## PdSi2 (space group I4/mcm), on the lattice of CoSi2
r2SCAN results
⟨dNN⟩: 2.275 Å
average Pd-site bond length (10 nearest neighbors): 2.407 Å

## Mg2CdO3 (space group C2/c), on the lattice of Mg2ZnO3
r2SCAN results
⟨dNN⟩: 2.030 Å
average Cd-site bond length (6 nearest neighbors): 2.206 Å

## L12 CrNi3 (space group Pm-3m), +2% uniaxial strain along [001], other dimensions held
r2SCAN results
⟨dNN⟩: 2.495 Å
shortest Cr–X distance (X in the first shell): 2.495 Å
longest Cr–neighbour distance in the first coordination sphere: 2.520 Å

## B20 PtAl, +3.6% strain along [111], no Poisson relaxation
r2SCAN results
⟨dNN⟩: 2.617 Å
shortest Pt–X distance (X in the first shell): 2.612 Å
longest Pt–neighbour distance in the first coordination sphere: 2.721 Å

## CaCoF6 (space group R-3m), in the unit cell of BaCoF6
r2SCAN results
⟨dNN⟩: 1.983 Å
average Ca-site bond length (12 nearest neighbors): 2.810 Å

## CrGeF6 (space group P-1), in the unit cell of CuGeF6
PBEsol results
⟨dNN⟩: 1.833 Å
average Cr-site bond length (4 nearest neighbors): 1.970 Å

## CsMgAuSe2 (space group Cmme), in the unit cell of CsMgAuTe2
r2SCAN results
⟨dNN⟩: 2.813 Å
average Se-site bond length (3 nearest neighbors): 2.589 Å

## MgCdGa4O8 (space group F-43m), on the lattice of MgCdIn4O8
r2SCAN results
⟨dNN⟩: 2.136 Å
average Ga-site bond length (6 nearest neighbors): 2.124 Å